Computed values

Formula & Space group & Theory & Cell volume per atom [Å3/atom] \\
\hline
BaPtIn4 & Pmma & r2SCAN & 26.4 \\